DFT results

A neutral Ag-site vacancy (V_{Ag}) in AlZnAg2Sc4 [R-3m, #166] (32-atom supercell, elemental reference states) was studied in DFT (LDA) (remark: doubtful: it includes the strain energy of another functional's geometry), where its energy of formation equals 1.82 eV.

A neutral Sr-site vacancy (V_{Sr}) in In2SrBa2As4 [P-1, #2] (36-atom supercell, elemental reference states) was studied in MACE-MPA-0+D3(BJ) (machine-learned potential), where its energy of formation equals 3.15 eV.